First-principles data

When FeAl (space group Pm-3m, cubic) ([110] tensile deformation with full transverse and shear relaxation) is calculated with r2SCAN (remark: a lower, probably false magnetic state was set aside; run without spin, though a magnetic state lies lower at the highest stress; past the first instability in r2SCAN), the deformation energy ΔE at 22.5% strain in tension is 392.4 meV/atom, the deformation energy ΔE at 25% strain in tension is 461.5 meV/atom, the deformation energy ΔE at 27.5% strain in tension is 531.3 meV/atom, the deformation energy ΔE at 30% strain in tension is 600.9 meV/atom and the deformation energy ΔE at 32.5% strain in tension is 669.3 meV/atom.
We ran r2SCAN on SiC (space group F-43m) (in biaxial tension in (100), equal strains in the plane, free along its normal) and found that its energy relative to the unstrained crystal at 12% in-plane biaxial strain is 339.7 meV/atom, its energy relative to the unstrained crystal at 14% in-plane biaxial strain is 446.4 meV/atom, its energy relative to the unstrained crystal at 16% in-plane biaxial strain is 563.4 meV/atom, its energy relative to the unstrained crystal at 18% in-plane biaxial strain is 689.2 meV/atom, its energy relative to the unstrained crystal at 20% in-plane biaxial strain is 821.7 meV/atom and its energy relative to the unstrained crystal at 22% in-plane biaxial strain is 959.0 meV/atom.
When Pt (space group Fm-3m, cubic) (under (110)[1-10] shear, all other stress components relaxed) is calculated with r2SCAN (remark: a lower, probably false magnetic state was set aside), the strain energy at 1.4% shear strain is 0.4 meV/atom and the strain energy at 3.5% shear strain is 2.4 meV/atom.
When HfO2 (space group Pca2_1, orthorhombic) (polar orthorhombic structure with a > c > b, (110) plane sheared in the [001] direction, all other stresses relaxed to zero) is calculated with r2SCAN, the strain energy at 1.4% shear strain is 0.7 meV/atom, the strain energy at 3.5% shear strain is 4.2 meV/atom, the strain energy at 5.2% shear strain is 9.3 meV/atom, the strain energy at 6.1% shear strain is 12.5 meV/atom, the strain energy at 7% shear strain is 16.2 meV/atom and the strain energy at 8.8% shear strain is 24.5 meV/atom.
We ran r2SCAN on an ordered alloy formed by replacing 1 out of every 16 Si atoms with Te in Si (space group Fd-3m, cubic) (electrically neutral R3m cell of Si15Te, tensile test along [111], fully relaxed apart from the imposed strain) (remark: the cell distorts with no load, and only one orientation of that was followed; a metastable form, as the cell has a lower one with no load) and found that its deformation energy ΔE at 1% strain in tension is 1.0 meV/atom, its deformation energy ΔE at 2.5% strain in tension is 6.0 meV/atom, its deformation energy ΔE at 5% strain in tension is 23.7 meV/atom, its deformation energy ΔE at 7.5% strain in tension is 52.1 meV/atom, its deformation energy ΔE at 10% strain in tension is 89.5 meV/atom and its deformation energy ΔE at 12.5% strain in tension is 134.0 meV/atom.
When Be (space group P63/mmc) (in tension along [10-10], other stresses relaxed) is calculated with r2SCAN, the deformation energy ΔE at 1% strain in tension is 0.8 meV/atom, the deformation energy ΔE at 2.5% strain in tension is 4.8 meV/atom, the deformation energy ΔE at 5% strain in tension is 18.4 meV/atom, the deformation energy ΔE at 7.5% strain in tension is 39.7 meV/atom, the deformation energy ΔE at 10% strain in tension is 67.5 meV/atom and the deformation energy ΔE at 12.5% strain in tension is 100.8 meV/atom.
We ran PBEsol on Co (space group P6_3/mmc, hexagonal) (under (11-20)[0001] shear, all other stress components relaxed) and found that its strain energy at 1.4% shear strain is 0.7 meV/atom, its strain energy at 3.5% shear strain is 4.4 meV/atom, its strain energy at 7% shear strain is 17.3 meV/atom and its strain energy at 10.5% shear strain is 37.1 meV/atom.
We ran r2SCAN on an ordered alloy with Sn on 1 of 16 Mo sites in Mo (space group Im-3m) (neutral Mo15Sn cell of symmetry Pm-3m, in tension along [100], other stresses relaxed) and found that its deformation energy ΔE at 1% strain in tension is 1.6 meV/atom, its deformation energy ΔE at 2.5% strain in tension is 9.7 meV/atom, its deformation energy ΔE at 5% strain in tension is 36.8 meV/atom, its deformation energy ΔE at 7.5% strain in tension is 77.3 meV/atom, its deformation energy ΔE at 10% strain in tension is 127.3 meV/atom and its deformation energy ΔE at 12.5% strain in tension is 182.2 meV/atom.
We ran r2SCAN on Si2N2O (space group Cmc2_1, orthorhombic) (sinoite structure, axes c < b < a, shear on (001) along [110], other stresses relaxed) and found that its strain energy at 21% shear strain is 124.0 meV/atom, its strain energy at 24.5% shear strain is 168.3 meV/atom, its strain energy at 26.2% shear strain is 192.7 meV/atom, its strain energy at 28% shear strain is 218.5 meV/atom, its strain energy at 28.9% shear strain is 234.9 meV/atom and its strain energy at 31.5% shear strain is 278.1 meV/atom.
When W5Si3 (space group I4/mcm, tetragonal) (W5Si3 prototype, fully relaxed shear in the (010)[001] slip system) is calculated with r2SCAN, the strain energy at 1.4% shear strain is 1.0 meV/atom, the strain energy at 3.5% shear strain is 6.3 meV/atom, the strain energy at 7% shear strain is 24.9 meV/atom, the strain energy at 10.5% shear strain is 55.4 meV/atom, the strain energy at 14% shear strain is 96.2 meV/atom and the strain energy at 17.5% shear strain is 145.1 meV/atom.
We ran r2SCAN on BAs (space group F-43m, cubic) (under (110)[001] shear, all other stress components relaxed) and found that its strain energy at 21% shear strain is 281.5 meV/atom, its strain energy at 23.6% shear strain is 347.1 meV/atom, its strain energy at 24.5% shear strain is 368.6 meV/atom, its strain energy at 26.2% shear strain is 410.9 meV/atom and its strain energy at 28% shear strain is 407.0 meV/atom.
When InAs (space group F-43m) (in biaxial tension in (111), equal strains in the plane, free along its normal) is calculated with r2SCAN, the energy relative to the unstrained crystal at 12% in-plane biaxial strain is 236.2 meV/atom, the energy relative to the unstrained crystal at 14% in-plane biaxial strain is 305.3 meV/atom, the energy relative to the unstrained crystal at 16% in-plane biaxial strain is 378.5 meV/atom, the energy relative to the unstrained crystal at 18% in-plane biaxial strain is 454.6 meV/atom, the energy relative to the unstrained crystal at 20% in-plane biaxial strain is 532.7 meV/atom and the energy relative to the unstrained crystal at 22% in-plane biaxial strain is 611.7 meV/atom.
When Pd (space group Fm-3m, cubic) ([100] tensile deformation with full transverse and shear relaxation) is calculated with r2SCAN (remark: a lower, probably false magnetic state was set aside; past the first instability in r2SCAN), the deformation energy ΔE at 7.5% strain in tension is 18.3 meV/atom, the deformation energy ΔE at 10% strain in tension is 33.4 meV/atom, the deformation energy ΔE at 12.5% strain in tension is 54.6 meV/atom, the deformation energy ΔE at 15% strain in tension is 81.9 meV/atom, the deformation energy ΔE at 17.5% strain in tension is 114.8 meV/atom and the deformation energy ΔE at 20% strain in tension is 152.5 meV/atom.
We ran r2SCAN+rVV10 on P (space group Cmce) (black-phosphorus-type structure, axes a < c < b, in shear on (010) along [101], other stresses relaxed) and found that its strain energy at 1.4% shear strain is 0.0 meV/atom, its strain energy at 3.5% shear strain is 0.3 meV/atom, its strain energy at 7% shear strain is 1.4 meV/atom, its strain energy at 10.5% shear strain is 3.4 meV/atom, its strain energy at 12.2% shear strain is 4.8 meV/atom and its strain energy at 14% shear strain is 6.2 meV/atom.
When CoAl (space group Pm-3m, cubic) (under [100] uniaxial compressive stress) is calculated with r2SCAN (remark: run without spin, though a magnetic state lies lower at the highest stress; past the first instability in r2SCAN), the strain energy at 8% compressive strain is 83.9 meV/atom, the strain energy at 10% compressive strain is 138.5 meV/atom, the strain energy at 12% compressive strain is 211.4 meV/atom, the strain energy at 14% compressive strain is 305.3 meV/atom, the strain energy at 16% compressive strain is 423.3 meV/atom and the strain energy at 18% compressive strain is 569.2 meV/atom.
When Ru (space group Fm-3m, cubic) (uniaxial strain ⊥ (100), zero transverse strain) is calculated with r2SCAN (remark: run without spin, though a magnetic state lies lower at the highest stress; past the first instability in r2SCAN), the deformation energy ΔE at 27% strain in tension is 910.3 meV/atom, the deformation energy ΔE at 30% strain in tension is 1053.4 meV/atom and the deformation energy ΔE at 33% strain in tension is 1193.1 meV/atom.
We ran r2SCAN on Rh2Si (space group Pnma, orthorhombic) (isostructural with Co2Si, axes chosen so that b < a < c, pulled parallel to [001], only the axial stress nonzero) and found that its deformation energy ΔE at 1% strain in tension is 0.6 meV/atom, its deformation energy ΔE at 2.5% strain in tension is 3.9 meV/atom, its deformation energy ΔE at 5% strain in tension is 14.7 meV/atom, its deformation energy ΔE at 7.5% strain in tension is 31.1 meV/atom, its deformation energy ΔE at 10% strain in tension is 50.8 meV/atom and its deformation energy ΔE at 12.5% strain in tension is 71.4 meV/atom.
When SnO2 (space group P4_2/mnm, tetragonal) (rutile-type structure, uniaxial tension along [100], other stresses relaxed) is calculated with r2SCAN, the deformation energy ΔE at 1% strain in tension is 0.5 meV/atom, the deformation energy ΔE at 2.5% strain in tension is 3.0 meV/atom, the deformation energy ΔE at 5% strain in tension is 12.0 meV/atom, the deformation energy ΔE at 7.5% strain in tension is 26.9 meV/atom, the deformation energy ΔE at 10% strain in tension is 47.6 meV/atom and the deformation energy ΔE at 12.5% strain in tension is 73.6 meV/atom.
When CdSe (space group P63mc) (wurtzite structure, in shear on (0001) along [2-1-10], other stresses relaxed) is calculated with r2SCAN, the strain energy at 21% shear strain is 46.7 meV/atom, the strain energy at 24.5% shear strain is 61.3 meV/atom, the strain energy at 28% shear strain is 76.8 meV/atom and the strain energy at 31.5% shear strain is 92.3 meV/atom.